1. monoclinic HfO2 (P21/c), Re on Hf's site, charge +3: r2SCAN (remark: such values missed their lab check) initial-state O 1s binding-energy shift from the perfect crystal (one atom 1.8 Å from the defect's centre) 2.74 eV, initial-state O 1s binding-energy shift from the perfect crystal (one atom 1.9 Å from the defect's centre, the lower in value of 2 sorts there) 2.09 eV, initial-state O 1s binding-energy shift from the perfect crystal (one atom 1.9 Å from the defect's centre, the higher in value of 2 sorts there) 2.37 eV, initial-state O 1s binding-energy shift from the perfect crystal (one atom 2.0 Å from the defect's centre, the lower in value of 2 sorts there) 1.64 eV, initial-state O 1s binding-energy shift from the perfect crystal (one atom 2.0 Å from the defect's centre, the higher in value of 2 sorts there) 1.89 eV, initial-state O 1s binding-energy shift from the perfect crystal (one atom 2.2 Å from the defect's centre, the lower in value of 2 sorts there) 0.95 eV
2. gas-phase oxidative addition of NH3 to Cu(acac) giving CuH(acac)(NH2), acac: acetylacetonate: ωB97X-D3(BJ) (remark: a species has a lower, rearranged form; a species is a high-lying triplet, not what would really form) Hirshfeld charge on the Cu in the product 0.48 e
3. Si at the fcc Al Σ19(331)[1-10] symmetric tilt grain boundary, 1 solute atom per 0.87 nm²: r2SCAN (remark: not checked against measurements) free-surface segregation energy from a substitutional site in bulk Al (negative if bound) (solute at its most stable site on either fracture surface) -0.54 eV
4. wurtzite GaN (#186), Mn_Ga–V_Ga, charge 0, spin 5/2, about Cs symmetry, nucleus: Mn with 4 N at 1.72 to 1.98 Å, part of the defect and with the most spin: PBEsol on HSE06 geometries (remark: not checked against measurements; may be spin-contaminated; not a gapped ground state in this method) quadrupole coupling eQVzz/h of ⁵⁵Mn 58.3 MHz
5. reaction Me-amd* → CH3NC(CH3)NCH2* + H* on Ru(10-15) precovered with 17.7 Si per nm², 1.35 nm² cell, Me-amd: N,N'-dimethylacetamidinate: rev-vdW-DF2 (remark: this method missed its lab check on clean surfaces' barriers; the surface itself rearranges; the layer rearranges into a lower form than its reference; the layer is metastable; a lower path, on which other bonds change too, may exist) activation barrier from the adsorbed reactant 1.78 eV
6. lanthanum in place of an titanium atom in amorphous TiN, arithmetic mean over sites: PBEsol on r²SCAN geometries (remark: not checked against measurements; a learned potential made the glass; some hops differ from the host atom's; sites were chosen for an easy hop of the host's atom) binding energy to a neighbouring Ti vacancy (positive if they attract) 1.24 eV, activation energy of the vacancy hop relative to Ti's own (barrier difference less binding) -1.95 eV
7. TaB2 (#191), Rh_Ta: RPBE on r²SCAN geometries (remark: not checked against measurements) solution energy (against bulk Rh and bulk Ta) 1.59 eV
8. clean In0.5Ga0.5As(110), C atom (bonded to 3 H and C; one of 2 alike) of intact adsorbed acetylacetone (enol), coverage 0.69 × 10¹⁴ cm⁻²: r²SCAN on r²SCAN+rVV10 geometries (remark: the alloy is an ordered stand-in; less sure, as electrons probably drifted into a level that the hole pulls down) Bader charge of C (with the core hole, counting its charge) -1.16 e, adsorbate's gain of Bader electrons with the core hole (which overstates the charge transfer) 0.20